crystal; space group; case; theory; volume per atom [Å3/atom]
Ag2Nb2S5; Pmm2; -; r²SCAN+rVV10; 23
Ti4CN3; Pm-3m; -; DFT (r2SCAN); 10
Cu7Ga4Sb8; P3; no spin; r²SCAN+rVV10; 22
BaMnFe3O7; C2; -; hybrid DFT (HSE06); 13
BaBeB4O8; P21; -; DFT (r2SCAN); 9
Ag2BiXeF11; C2/c; -; r²SCAN+rVV10; 16
Ga3C; P-1; -; DFT (r2SCAN); 18
Bi4GeSe4; P-3m1; -; r²SCAN+D4; 29